Simulation summary

CaBi2S2F4 (I4/mmm) by r²SCAN → net moment 0.00 μB/atom
Sc2Hf3N4 (P-3m1), dilute P solute by r²SCAN → heat of solution of P -0.93 eV, heat of solution of P at saturation 2.21 eV, change of volume by one atom of P 11.9 Å³
InGeTe (R-3m), V_Te (q = 0) center by r²SCAN+rVV10 → change of the net moment by a vacancy 0.00 μB
Sr16V12O39 (P1) by r²SCAN+U → bulk modulus 147 GPa
Sr2Ag3In (Cm) by r²SCAN+rVV10 → net moment 0.00 μB/atom
Bi7Cu16TaO32 (C2) by HSEsol → calculated band gap 1.36 eV
YPt5As (P4/mmm) by r²SCAN → volume 17.0 Å³/atom
Pd2Se3 (Pmmn) by r²SCAN+rVV10 → energy of a vacancy of Se in a face 1.70 eV
tetragonal perovskite SrHfO3 by HSE06 (on a learned potential's structures, which DFT didn't relax again where its forces were small, with any size correction from that potential's own relaxations, and in HSE06's lattice) (remark: here with no correction for the supercell's size) → migration barrier for O by vacancies in all three directions, by HSE06 0.57 eV
TbThNi2 (Amm2) by r²SCAN → bulk modulus 87 GPa
spinel CdGa2O4 by r²SCAN+rVV10 → energy of formation -1.92 eV/atom; vs measured: formation enthalpy = -324.1 kcal/mol (298 K)
Ta8Sn (R-3), (10-11) surface by r²SCAN → adsorption energy of whole H2O in r2SCAN -1.08 eV
orthorhombic Bi2SiO5 (Cmc21) by r²SCAN → density 7.82 g/cm³, energy above competing phases 11 meV/atom, cohesive energy 4.89 eV/atom
Ca4Zr4Ge7O24(CO4) (P1) by r²SCAN → net moment 0.00 μB/atom
Sc4Se2S3(001) surface (C2/m) by r²SCAN → surface energy 0.48 J/m2
YAlO3 (Pnma) by GGA-PBEsol → shear modulus 118 GPa, Young's modulus 297 GPa
CaFe4B4 (P42/n) by r²SCAN → bulk modulus 157 GPa
ZrO2 (Pca21), Sc_Zr center by the study of a defect (r²SCAN, against HSE06's band edges) → defect's formation energy in mid-gap, under the growth that favours it -0.15 eV, defect's formation energy in mid-gap on its cheapest site, under the growth that favours it -0.15 eV
ZrAl8C7 (R-3m), (0001) surface, sites: 1 by RPA, on RPBE's structures → adsorption energy of Cl in the RPA -0.31 eV
Zr5Sn3S(0001) surface (P63/mcm) by the study of adsorption in HSE06+D4 (starting from r²SCAN's structures) → adsorption energy of H by HSE06+D4 -0.99 eV
MgGa2SiAs4 (I-42m) by r²SCANh → energy of formation -0.45 eV/atom
Ba2SiTe4 (P21/m) by r²SCAN → volume 38.3 Å³/atom
Zr2TcAl(331) surface (Fm-3m) by r²SCAN → work function 3.92 eV
chalcopyrite CuInTe2 by HSEsol → net moment 0.00 μB/atom